{"formula": "In3Sc2YTe4S2", "sg": "C2, #5", "xc": "GGA-PBEsol", "energy of formation [eV per atom]": -1.03}
{"formula": "MgSiPAs", "sg": "I212121, #24", "xc": "PET-MAD-S 1.6 (machine-learned potential)", "energy of formation [eV per atom]": -0.46}
{"formula": "HgZnSe2", "sg": "P3m1", "xc": "r2SCAN meta-GGA", "energy of formation [eV per atom]": -0.51}
{"formula": "Co5AlTa2", "sg": "C222, #21", "xc": "r2SCAN meta-GGA", "density of states within about 0.4 eV of the Fermi level [states/eV per atom]": 0.658, "spin polarisation near the Fermi level [%]": -38.83, "highest zone-centre vibration of the computed cell [cm⁻¹]": 380.2, "largest spin moment on one atom [μB]": 1.540, "energy of mixing from TaAl3 and TaCo3 in the I4/mmm structure [meV/atom]": -20.02}
{"formula": "HgFeZr2", "sg": "P4/mmm, #123", "xc": "GGA-PBEsol", "elastic constant C12 [GPa]": 80.87, "elastic constant C13 [GPa]": 114.1, "elastic constant C33 [GPa]": 169.9, "elastic constant C44 [GPa]": 14.20, "largest spin moment on one atom [μB]": 0.976, "Poisson's ratio (Hill average)": 0.413}
{"formula": "Ga2CrO4", "sg": "P-3m1, #164", "xc": "r2SCAN+rVV10", "net moment [μB per atom]": 0.50}
{"formula": "AuCaSrSb", "sg": "F-43m, #216", "case": "+1.5% uniaxial strain along [100]", "xc": "PET-OMAD-S (machine-learned potential)", "lowest optical phonon at the zone centre (negative if imaginary) [cm⁻¹]": 37.98}
{"formula": "Pt4Nb3", "sg": "I4/mmm, #139", "xc": "r2SCAN meta-GGA", "remark": "without LO-TO splitting", "top optical phonon [cm⁻¹]": 244}
{"formula": "Sn2InPtBa", "sg": "Imm2, #44", "xc": "vdW-DF3-opt1", "theoretical band gap [eV]": 0.00}
{"formula": "Al3As2Sb", "sg": "P3m1", "xc": "GGA-PBEsol", "elastic constant C13 [GPa]": 34.49, "elastic constant C33 [GPa]": 126.9, "elastic constant C44 [GPa]": 30.40, "Poisson's ratio (Hill average)": 0.270, "Vickers hardness (empirical estimate) [GPa]": 5.257, "longitudinal speed of sound in a polycrystal [km/s]": 5.322}
{"formula": "AgMoFr2I6", "sg": "Fm-3m, #225", "xc": "HSE06 hybrid DFT", "remark": "without LO-TO splitting", "top optical phonon [cm⁻¹]": 173}
{"formula": "GaCdZr4", "sg": "I422, #97", "xc": "GGA-PBEsol", "lowest optical phonon at the zone centre (negative if imaginary) [cm⁻¹]": 87.52}
{"formula": "Cd4As5P3", "sg": "P2, #3", "xc": "GLLB-SC", "mean electron mass [electron masses]": 0.24}
{"formula": "NaPS2", "sg": "Cc", "xc": "r2SCAN meta-GGA", "static permittivity": 7.0}
{"formula": "HgPbSn2Te4", "sg": "P2/m", "xc": "GGA-PBEsol", "mean distance from the Hg site to its 6 nearest neighbours [Å]": 3.114}
{"formula": "InSc3N4", "sg": "Pmmn, #59", "xc": "GGA-PBEsol", "lowest optical phonon at the zone centre (negative if imaginary) [cm⁻¹]": 95.61, "mean lattice thermal conductivity at 300 K [W/(m K)]": 11.27, "mean lattice thermal conductivity at 300 K with a single isotope of each element [W/(m K)]": 11.27}